{"formula": "Ga3InN3Sb", "sg": "P3m1, no. 156", "case": "-2.4% biaxial strain in the (0001) plane", "xc": "LDA", "average DOS within approximately ±0.2 eV of the Fermi level [states/eV per atom]": 0.115, "energy difference ΔE with respect to the unstrained lattice [meV atom⁻¹]": 19.00, "half-trace of the in-plane stress tensor (compression negative) [GPa]": -8.807}